First-principles data

Formula & System & Functional & Strain energy [meV per atom] & Direction-averaged in-plane stress σip (positive for tension) [GPa] \\
\hline
half-Heusler titanium cobalt antimonide & +2.4% biaxial strain in (001), no Poisson relaxation & PET-OMAD-S (machine-learned potential) & 19.62 & 7.383 \\